{"compound": "a-In-Ga-Zn-O (In:Ga:Zn = 1:1:4) containing an O_i defect", "system": "averaged over sites", "method": "r²SCAN + transition-state theory", "remark": "a learned potential made the glass; not checked against measurements; it may sooner change its charge at some sites; a lower hop is often missed", "log10 of the excess O²⁻ hopping rate in s⁻¹ over the lowest barrier, charge state -2, at 100 °C": 3.1, "log10 of the excess O²⁻ hopping rate in s⁻¹ over the lowest barrier, charge state -2, at 250 °C": 5.9, "log10 of the excess O²⁻ hopping rate in s⁻¹ over the lowest barrier, charge state -2, at 400 °C": 7.4}
{"compound": "hydroxylated bixbyite Y2O3(111) substrate with 3.1 × 10¹⁴ bridging OH groups/cm²", "system": "C atom (in C5H7O2; bonded to O and 2 C; one of 2 alike) of reacted acetylacetone (enol) (split into C5H7O2 (on Y) and H (on O)), coverage = 0.52/nm2", "method": "PBEsol ΔSCF on r²SCAN+rVV10 geometries", "remark": "not checked against measurements; other products may be lower; less sure, as electrons probably drifted into a level that the hole pulls down", "C 1s XPS binding-energy shift w.r.t. C bonded to O and 2 C in gas-phase 2,4-pentanedione (Hacac), bond lengths C-O 1.25 Å and C-C 1.43 to 1.50 Å [eV]": -1.74}